First-principles data

Compound & Space group & Theory & Result \\
\hline
In$_{3}$P$_{2}$As & Imm2 & DFT-LDA & isotropic shear modulus μ (Hill approximation) 32.52 GPa; E$_{VRH}$ 84.15 GPa; Hill-averaged Poisson ratio 0.294; empirically estimated Vickers hardness 4.910 GPa; v$_{L}$ (polycrystal) 4.616 km s⁻¹ \\
CsZnSbBr$_{4}$Cl$_{2}$ & C2 & PET-OMat-S (machine-learned potential) & transverse acoustic velocity v$_{T}$ in polycrystalline form 1.083 km s⁻¹; Debye temperature from elastic constants 107.6 K \\
Ga$_{2}$Al$_{3}$N$_{5}$ & Imm2 & GGA-PBEsol & lowest optical phonon frequency at Γ (imaginary shown as negative) 132.4 cm^-1; average lattice thermal conductivity at 300 K 94.55 W m⁻¹ K⁻¹; isotropic average of the lattice thermal conductivity tensor at 300 K in the absence of isotopic disorder 99.14 W m⁻¹ K⁻¹; average ε$_{∞}$ 5.082; long-wavelength index of refraction (isotropic average) 2.254 \\
Pb$_{2}$SeTe & Pmm2 & r²SCAN & lattice constant a 4.490 Å; b 6.367 Å; c-axis length 4.583 Å; crystallographic density D$_{x}$ 7.870 g/cm^3; average nearest-neighbor distance ⟨d$_{NN}$⟩ 3.068 Å \\